Calculated properties

Crystal, Symmetry, Case, Theory, Remark, Result, experiment
thiourea (CH4N2S) phase VI, -, pressurized to 1.5 GPa, r²SCAN+D3(BJ), -, unit-cell parameter a 6.834 Å; unit cell dimension b 24.47 Å; c-axis lattice parameter 5.459 Å; ρ 1.661 g/cc; mean nearest-neighbour (NN) spacing 1.140 Å; shortest bond length from N to its first coordination sphere 1.011 Å, -
Zr4SnS7Se3, P3m1, -, PET-OMAD-S+D3(BJ) (machine-learned potential), -, modulus of rigidity (Hill average) 30.49 GPa; VRH Young's modulus 75.10 GPa; elastic stiffness constant C11 128.8 GPa; elastic stiffness constant C12 31.43 GPa; elastic stiffness constant C13 16.93 GPa; elastic stiffness constant C33 62.01 GPa, -
Pb4SbBr5, "C2/m, monoclinic", -, PBEsol, -, E_form -0.76 eV per atom, -
Hf3Pd4Si4, "Immm, orthorhombic", -, r²SCAN+rVV10, -, average volume per atom 15.7 A^3/atom, -
SrCaPb, "Pnma, orthorhombic", [010]–[001] shear strain: +3.6%, r²SCANh, -, computed smallest direct gap 0.942 eV, -
SbF3, "Ama2, orthorhombic", -, evGW0@PBEsol, doubtful: the result may owe much to the strain of another method's geometry, reflectance at 589 nm 5.581 %; index of refraction at 589 nm 1.619; index of refraction at 193 nm 1.934; Im(ñ) at 193 nm 0.000, "refractive index = 1.574 (at 589 nm, least principal value)"
In5SiS4, "I4/m, tetragonal", -, rMS-RPBEl, -, mean density of states in a window of roughly ±0.2 eV centred on EF 0.229 states/eV per atom, -
C8H6Br4, "P-1, triclinic", pressurized to 2 GPa, DD-RSH-CAM+SOC, -, computed energy gap 5.16 eV, -
C16H8N2, P-1, at 1 GPa, EV93, -, directionally averaged hole effective mass (harmonic mean) 2.982 mₑ, -
Rh2Cu3Pt3, C222, on the lattice of Rh2Ir3Pt3, HSE06, -, mean density of states in a window of roughly ±0.2 eV centred on EF 0.703 states/eV per atom, -
SrTaO3, "I4/mcm, tetragonal", +1% strain applied along the [110] axis, SevenNet-l3i5 (machine-learned potential), -, average volume per atom 13.4 A^3/atom, -
InGa5P2Sb4, "P3m1, trigonal", -, r²SCAN, -, E_form -0.21 eV per atom, -